First-principles data

[r2SCAN+D3(BJ)] ScGaN2 (P4/nmm): theoretical direct gap E_g,dir = 0.804 eV